compound & symmetry & method & calculated smallest direct gap [eV] & calculated band gap in the presence of spin-orbit coupling [eV] \\
\hline
K$_6$Na$_3$Al$_3$Sb$_2$As$_4$ & #72 & HSE06 & 1.92 & 1.72 \\